MgCd4Se5 (I-4m2) by PBEsol => volume per atom 27.7 Å³ per atom